First-principles data

Task: estimate the r2SCAN result for SnCo2Sc in I4/mmm, #139.
Answer: compression modulus 130 GPa